First-principles data

* Ba5Nb2O10 (110) (space group Cmc2_1, #36), terminated by a half layer of Ba4O2, with O beneath: DFT (r2SCAN) change in distance of the outermost O atoms from the slab midplane on relaxation -0.11 Å
* SrZnCr(PO4)2 (01-1) (space group P-1, #2), terminated by 2 O, with O and Cr beneath: r²SCAN+U change in distance of the outermost O atoms from the slab midplane on relaxation 0.04 Å
* SrMg4Pd (100) (space group Pmma, #51), terminated by a half layer of Mg, with Mg and SrMgPd beneath: DFT (r2SCAN) change in distance of the outermost Mg atoms from the slab midplane on relaxation -0.10 Å
* BaMg2Se3 (010) (space group Immm, #71), BaMg2Se3-terminated, with BaMg2Se3 beneath: r²SCAN+rVV10 change in distance of the outermost Ba atoms from the slab midplane on relaxation -0.27 Å, change in distance of the outermost Mg atoms from the slab midplane on relaxation -0.11 Å
* Ca2CuZn2P3 (10-12) (space group P6_3/mmc, #194), terminated by a half layer of Ca, with Cu (out of CuP2), 2 P (out of CuP2), Zn, a half layer of Ca and Zn beneath: DFT (r2SCAN) change in distance of the outermost Ca atoms from the slab midplane on relaxation -0.29 Å
* Sr3Sn2O7 (100) (space group Cmcm, #63), O-terminated, with Sr beneath: DFT (r2SCAN) change in distance of the outermost O atoms from the slab midplane on relaxation -0.02 Å
* Ta7Mo (001) (space group C2/m, #12), terminated by a half layer of Mo, with Ta beneath: DFT (r2SCAN) change in distance of the outermost Mo atoms from the slab midplane on relaxation -0.32 Å
* Bi2TiO5 (space group Pnma), (001) surface, ending in Bi over O and O: DFT (r2SCAN) change in distance of the outermost Bi atoms from the slab midplane on relaxation -0.24 Å
* Cu2ZnSiTeS3 (010) (space group Cm, #8), S-terminated, with Cu beneath: DFT (r2SCAN) change in distance of the outermost S atoms from the slab midplane on relaxation 0.08 Å
* Er(OH)3 (10-11) (space group P6_3/m, #176), terminated by a half layer of H, with O, a half layer of H and O beneath: DFT (r2SCAN) change in distance of the outermost H atoms from the slab midplane on relaxation 0.37 Å
* Sb2TeSe5 (100) (space group Cmcm, #63), Sb2TeSe5-terminated, with Sb2TeSe5 beneath: r²SCAN+rVV10 change in distance of the outermost Sb atoms from the slab midplane on relaxation -0.16 Å, change in distance of the outermost Te atoms from the slab midplane on relaxation -0.28 Å
* VNiSi (space group Pnma), (210) surface, ending in Si over V: DFT (r2SCAN) change in distance of the outermost Si atoms from the slab midplane on relaxation 0.05 Å
* SrGa2(P2O7)2 (112) (space group P-1, #2), terminated by a half layer of O, with O beneath: DFT (r2SCAN) change in distance of the outermost O atoms from the slab midplane on relaxation -0.13 Å
* Rb2NaMnO4 (010) (space group P2_1/m, #11), O-terminated, with Rb2NaMnO2 beneath: r²SCAN+U change in distance of the outermost O atoms from the slab midplane on relaxation -0.30 Å
* SrLa2Ta2N6 (space group I4/mmm), (103) surface, ending in N over La and N: DFT (r2SCAN) change in distance of the outermost N atoms from the slab midplane on relaxation -0.44 Å
* NbRh2Cu (001) (space group P4/mmm, #123), terminated by a half layer of Rh, with NbCu beneath: DFT (r2SCAN) change in distance of the outermost Rh atoms from the slab midplane on relaxation -0.16 Å
* CuGa3As2Se2 (114) (space group P-4m2, #115), CuGa3As2Se2-terminated, with CuGa3As2Se2 beneath: DFT (r2SCAN) change in distance of the outermost As atoms from the slab midplane on relaxation 0.25 Å, change in distance of the outermost Cu atoms from the slab midplane on relaxation -0.56 Å
* K3Zr(SO4)F5·H2O (space group P21/c), (011) surface, ending in H over K2F2 (out of K2O2F3), F (out of FH), O, half a plane of Zr2H2, F, K, H (out of FH), O2F (out of K2O2F3), FH and O: DFT (r2SCAN) change in distance of the outermost H atoms from the slab midplane on relaxation -1.11 Å
* D019 Co3Pt (space group P63/mmc), (10-11) surface, ending in 2 Co over CoPt: DFT (r2SCAN) change in distance of the outermost Co atoms from the slab midplane on relaxation -0.17 Å
* MgMoN2 (space group P63/mmc), (10-11) surface, ending in half a plane of Mg over Mo: DFT (r2SCAN) change in distance of the outermost Mg atoms from the slab midplane on relaxation -0.09 Å
* Ca10(PO4)6Te (space group P-3), (10-11) surface, ending in O (out of CaO2) over Ca (out of CaO), O (out of CaO), O, PO, CaO (out of CaO2) and PO2: DFT (r2SCAN) change in distance of the outermost O atoms from the slab midplane on relaxation -0.34 Å
* AuSn3Se2 (110) (space group I4/mmm, #139), AuSn3Se2-terminated, with AuSn3Se2 beneath: r²SCAN+rVV10 change in distance of the outermost Se atoms from the slab midplane on relaxation 0.00 Å, change in distance of the outermost Au atoms from the slab midplane on relaxation -0.21 Å
* Sc4PtAg2In (10-11) (space group R-3m, #166), terminated by a half layer of In, with Sc beneath: DFT (r2SCAN) change in distance of the outermost In atoms from the slab midplane on relaxation -0.04 Å
* RhSi (001) (space group P2_1/c, #14), Rh-terminated, with Si beneath: DFT (r2SCAN) change in distance of the outermost Rh atoms from the slab midplane on relaxation -0.37 Å
* post-perovskite CaSnO3 (130), CaO-terminated, with 2 O beneath: DFT (r2SCAN) change in distance of the outermost Ca atoms from the slab midplane on relaxation -0.06 Å, change in distance of the outermost O atoms from the slab midplane on relaxation 0.21 Å
* CsFe3(SeO3)2F6 (space group P-3m1), (10-12) surface, ending in F over O: r²SCAN+U change in distance of the outermost F atoms from the slab midplane on relaxation -0.04 Å
* Sm3Os (100) (space group Pnma, #62), terminated by 2 Sm, with Os beneath: DFT (r2SCAN) change in distance of the outermost Sm atoms from the slab midplane on relaxation -0.35 Å
* Mn3Sn2 (space group Pnma), (100) surface, ending in 2 Mn over MnSn: DFT (r2SCAN) change in distance of the outermost Mn atoms from the slab midplane on relaxation -0.20 Å
* La2Y3Si4 (010) (space group P2_1/c, #14), LaY-terminated, with Si beneath: DFT (r2SCAN) change in distance of the outermost La atoms from the slab midplane on relaxation -0.22 Å, change in distance of the outermost Y atoms from the slab midplane on relaxation -0.12 Å
* La8Nb7O22 (space group Ccc2), (100) surface, ending in 4 O over 4 La: DFT (r2SCAN) change in distance of the outermost O atoms from the slab midplane on relaxation -0.08 Å
* SrFe(PO4)F2 (001) (space group P2_1/c, #14), O-terminated, with O (out of SrPO), F, SrP (out of SrPO) and O2F beneath: r²SCAN+U change in distance of the outermost O atoms from the slab midplane on relaxation -0.53 Å
* BiTiSbO6 (10-12) (space group P-31c, #163), terminated by 2 O, with 2 O and TiSb beneath: DFT (r2SCAN) change in distance of the outermost O atoms from the slab midplane on relaxation -0.07 Å